According to hybrid DFT (HSE06), O interstitial near the amorphous HfO2/amorphous In2O3 interface (0.0 Å into the amorphous HfO2 from interface 1, bonded to 1 Hf + 2 O at charge +2, bonded to 2 Hf + 1 In at charge -2) (remark: one site in one model; not converged with the cell's size; this method missed its lab check) has a +2/+1 CTL referenced to the VBM of amorphous In2O3 of 0.94 eV, a conduction band minimum of amorphous In2O3 minus the (+2/+1) charge transition level of 1.10 eV, a +2/+1 CTL referenced to the VBM of amorphous HfO2 of 1.24 eV and a conduction band minimum of amorphous HfO2 minus the (+2/+1) charge transition level of 4.32 eV.